Simulation summary

Calculations on an O vacancy near the interface of an amorphous HfO₂ layer on a WSe₂ monolayer (a-HfO₂ side, 2.5 Å from interface 1, site with 3 Hf nearest neighbors) with r²SCAN+rVV10 (remark: one site in one model; a metastable level in HSE06; the same calculation in HSE06 missed its lab check) yield a (+1/0) charge transition level above the VBM of monolayer WSe₂ of 1.34 eV. With HSE06, we obtain for vacant N site near the boundary between Si₃N₄ and GaN(11̄00) (depth 6.3 Å in GaN from interface 2, 4 Ga nearest neighbours) (remark: one site in one model) a spin-only total magnetic moment of the supercell, charge state -1 of 0.00 μB and a R_min(Ga-Ga) across the vacancy (charge -1) of 2.65 Å. With r²SCAN on r²SCAN+rVV10 geometries, we obtain for Mo-site-doped 2H-MoSe₂ (P63/mmc) with an atomic ratio V/(Mo + V) of 4.17% (6.7×10²⁰ cm⁻³) (bulk layered compound, periodic impurities in the neutral charge state, lattice vectors from r2SCAN+rVV10 before doping, SOC off) (remark: not checked against measurements) a relative band velocity at E_F (doped/undoped, with the dopant-array band-folding correction) of 0.91, a retained spectral weight (unfolded band, Fermi surface) of 76 %, a projection of the band onto V atoms at the Fermi surface of 12 % and a projected weight of the undoped band on the atom to be replaced, at the Fermi surface of 3.2 %. With RPBE on rescaled r²SCAN geometries, we obtain for the bound B–vacancy pair, with the vacancy on the Co site, in cubic CoSi [P2₁3] (remark: not checked against measurements) a log10 of the vacancy concentration per host atom required to trap 50% of the B at 100 °C of -7.1, a log10 of the vacancy concentration per host atom required to trap 50% of the B at 400 °C of -4.5 and a log10 of the vacancy concentration per host atom required to trap 50% of the B at 800 °C of -3.4.